How well do first-principles methods describe G-phase Mn6Ni16Ge7?

### Lattice constant a
| source | value | notes |
|---|---|---|
| PBEsol | 11.18 Å | calculated |
| PBE | 11.32 Å | calculated |
| experiment | 11.41 Å | Mg6Cu16Si7 type, x-ray diffraction |